Mg2Si (space group No. 62), (001) facet, 8.0 Å film by HSE06 hybrid DFT → mean density of states in a window of roughly ±0.2 eV centred on EF 0.109 states/eV per atom
TiHfTaSe6 (space group Cm), sheet, 2 layers by r2SCAN+D3(BJ)+SOC → mean density of states in a window of roughly ±0.2 eV centred on EF 0.402 states/eV per atom
Sn4Au (space group No. 88), (110) facet, 8.8 Å film by optB86b-vdW → mean density of states in a window of roughly ±0.2 eV centred on EF 0.455 states/eV per atom
Ga5Mg (space group No. 12), (110) facet, 11.0 Å film by DFT-LDA (remark: doubtful) → mean density of states in a window of roughly ±0.2 eV centred on EF 0.371 states/eV per atom
MnCo (space group Pmma) by GGA-PBEsol → mean density of states in a window of roughly ±0.2 eV centred on EF 0.971 states/eV per atom, Fermi velocity averaged over the Fermi surface 2.808 10⁵ m/s
In3Hf2Mg (space group No. 123), (110) facet, 8.8 Å film by vdW-DF3-opt1 → mean density of states in a window of roughly ±0.2 eV centred on EF 0.723 states/eV per atom
FeTaTe2 (space group No. 156), 2D sheet, 2 layers by TASK → mean density of states in a window of roughly ±0.2 eV centred on EF 0.255 states/eV per atom, spin polarization near EF -99.80 %, maximum spin magnetic moment on a single atom 2.015 μ_B
Heusler ScPd2Al (space group Fm-3m), (110) surface, 11.1 Å film by r2SCAN meta-GGA → mean density of states in a window of roughly ±0.2 eV centred on EF 0.568 states/eV per atom
VYGe (space group No. 129), (100) facet, 7.7 Å film by r2SCAN meta-GGA (remark: doubtful) → mean density of states in a window of roughly ±0.2 eV centred on EF 0.592 states/eV per atom, spin polarization near EF -19.14 %, maximum spin magnetic moment on a single atom 1.566 μ_B
Au2Nb (space group No. 191), (11-20) facet, 4.6 Å film by HSE06 hybrid DFT → mean density of states in a window of roughly ±0.2 eV centred on EF 0.968 states/eV per atom
CuPd2Zr, (100) surface slab, about 8 Å thick ({110} on the underlying tetragonal axes), with Ni for the outermost Cu by HSE06 hybrid DFT (remark: doubtful) → mean density of states in a window of roughly ±0.2 eV centred on EF 0.591 states/eV per atom
InAuPd3 (space group No. 63), (100) facet, 4.6 Å film by r2SCAN meta-GGA (remark: doubtful) → mean density of states in a window of roughly ±0.2 eV centred on EF 0.722 states/eV per atom
Co2AlSi (space group Fm-3m) by GGA-PBEsol → mean density of states in a window of roughly ±0.2 eV centred on EF 0.374 states/eV per atom, Fermi velocity averaged over the Fermi surface 4.799 10⁵ m/s, spin polarization near EF 33.72 %, G_VRH 112.5 GPa, Hill Young's modulus EH 288.4 GPa, elastic modulus C11 333.2 GPa
Ni3Fe2Mn (space group No. 12), (100) facet, 3.7 Å film by DFT-LDA → mean density of states in a window of roughly ±0.2 eV centred on EF 1.388 states/eV per atom, spin polarization near EF -61.91 %, maximum spin magnetic moment on a single atom 3.081 μ_B
Nb2Ru6B (space group Fm-3m), (111) surface, 9.1 Å film by GGA-PBEsol → mean density of states in a window of roughly ±0.2 eV centred on EF 1.093 states/eV per atom
Co2Mn3 (space group No. 15) by optPBE-vdW → mean density of states in a window of roughly ±0.2 eV centred on EF 1.383 states/eV per atom
Cu2Hf (space group No. 191) by HSEsol → mean density of states in a window of roughly ±0.2 eV centred on EF 0.335 states/eV per atom, Fermi velocity averaged over the Fermi surface 5.698 10⁵ m/s
Ni4PdFe (space group No. 12) by HSEsol → mean density of states in a window of roughly ±0.2 eV centred on EF 0.279 states/eV per atom, spin polarization near EF -24.50 %, maximum spin magnetic moment on a single atom 3.491 μ_B
Au2Sr4N (space group No. 139), (100) facet, 5.1 Å film by r2SCAN meta-GGA → mean density of states in a window of roughly ±0.2 eV centred on EF 0.759 states/eV per atom
La5NS4 (space group No. 166), (11-20) facet, 6.0 Å film by HISS → mean density of states in a window of roughly ±0.2 eV centred on EF 0.418 states/eV per atom
Ni2ScSb (space group No. 225) by DFT-LDA → mean density of states in a window of roughly ±0.2 eV centred on EF 0.469 states/eV per atom, Fermi velocity averaged over the Fermi surface 3.731 10⁵ m/s
TiAlSiN (space group No. 186), (11-20) facet, 7.1 Å film by HSE06 hybrid DFT (remark: doubtful: the cells may differ in a second way, such as a distortion that only some of them made, so their differences needn't come from the stated change) → mean density of states in a window of roughly ±0.2 eV centred on EF 0.218 states/eV per atom
Pd8Fe2Sb (space group No. 12), (100) facet, 13.3 Å film by r2SCAN meta-GGA → mean density of states in a window of roughly ±0.2 eV centred on EF 0.586 states/eV per atom, spin polarization near EF -42.85 %, maximum spin magnetic moment on a single atom 3.585 μ_B
CoIrTi4 (space group No. 123), (101) facet, 11.5 Å film by BLYP → mean density of states in a window of roughly ±0.2 eV centred on EF 0.954 states/eV per atom, spin polarization near EF -0.18 %, maximum spin magnetic moment on a single atom 0.134 μ_B
HfTiNbPd (space group P4mm), (110) surface, 9.2 Å film by MVS → mean density of states in a window of roughly ±0.2 eV centred on EF 1.098 states/eV per atom
CmAs (space group No. 225), (001) facet, 11.6 Å film by optB86b-vdW+SOC → mean density of states in a window of roughly ±0.2 eV centred on EF 0.194 states/eV per atom, maximum spin magnetic moment on a single atom 6.460 μ_B, magnitude of the largest atomic orbital magnetic moment 0.112 μ_B
Al3PdRh2Hf3 (space group No. 189) by BEEF-vdW → mean density of states in a window of roughly ±0.2 eV centred on EF 0.471 states/eV per atom
Co3Ta (space group No. 194), (0001) facet, 6.2 Å film by GGA-PBEsol → mean density of states in a window of roughly ±0.2 eV centred on EF 1.044 states/eV per atom, spin polarization near EF -74.76 %, maximum spin magnetic moment on a single atom 1.020 μ_B
SnPd2Ca, (001) surface slab, about 11 Å thick (on the ordered crystal's own axes), with Cd for the outermost Ca by N12 → mean density of states in a window of roughly ±0.2 eV centred on EF 0.502 states/eV per atom
Ni2TiHf, (11-20) surface slab, about 8 Å thick (on the ordered crystal's own axes), with Co for the outermost Ni by GGA-PBEsol → mean density of states in a window of roughly ±0.2 eV centred on EF 0.866 states/eV per atom
InPt2Ti2 (space group No. 127), (100) facet, 11.0 Å film by r2SCAN+SOC → mean density of states in a window of roughly ±0.2 eV centred on EF 0.889 states/eV per atom
α-Po, (111) facet, 11.4 Å film by r2SCAN meta-GGA (remark: doubtful) → mean density of states in a window of roughly ±0.2 eV centred on EF 0.794 states/eV per atom